Formula & Space group & Theory & Total magnetic moment per atom [μB per atom] \\
\hline
Ni12Pt2Si7 & P-6 & DFT (r2SCAN) & 0.00 \\